Simulation summary

orthorhombic Ru<sub>2</sub>Si in Pnma, #62, Si randomly substituted for Ru, concentration 9% on the ruthenium sublattice, 6.2 per 100 sites overall, frozen ions, orientationally averaged by LDA + Kubo-Greenwood on PBEsol geometries (remark: not checked against measurements) → residual (zero-temperature) resistivity 176 μΩ cm, specific residual resistivity of the defects ρ<sub>0</sub>/c 28 μΩ cm per % of sites
gas-phase dissociative electron attachment e⁻ + Ru(allyl)Cl(CO)3 → Ru(allyl)Cl(CO)2⁻ + CO by B2GP-PLYP-D3(BJ)//ωB97X-D3(BJ) (remark: not checked against measurements) → thermochemical reaction threshold ΔE(0 K) -0.41 eV
the gas-phase reaction Ta(NEt)Et3 → Ta(NEt)Et2 + Et by a collision-limit estimate on CCSD(T)//PBE0-D3(BJ) (remark: not checked against measurements) → log10 of an upper bound on the high-pressure rate constant in s⁻¹ at 200 °C -14.8, log10 of an upper bound on the high-pressure rate constant in s⁻¹ at 300 °C -8.8, log10 of an upper bound on the high-pressure rate constant in s⁻¹ at 400 °C -4.6
gas-phase dissociation i-C3F7⁺ → CF3CCF3 + F⁺, parent molecule: heptafluoroisopropyl radical by ωB97M-V//ωB97X-D3(BJ) (remark: not checked against measurements) → 0 K dissociation energy 12.70 eV